DFT results

Formula & Case & Method & Remark & ¹⁷O C_Q [MHz] & η$_Q$ \\
\hline
low-density a-InGaZnO$_4$ model with ρ = 5.53 g·cm⁻³ & O atom (bonded to 1 Ga and 3 Zn; 3.10 Å from the defect) at an O vacancy (charge +2; the missing O was bonded to 1 In, 1 Ga and 1 Zn; nearest metals Zn at 2.4 Å, In at 2.5 Å, Ga at 2.7 Å, Zn at 3.0 Å and In at 3.2 Å) & r²SCAN & such values missed their lab check; a learned potential made the glass & -2.41 & 0.11 \\